Simulation summary

1. LuBiO3 in Pnma, #62: r2SCAN square root of the a-axis mean-square displacement of O at 298 K 0.091 Å, rms displacement u_rms of O along [010] at T = 298 K 0.096 Å, square root of the c-axis mean-square displacement (MSD) of O at 298 K 0.087 Å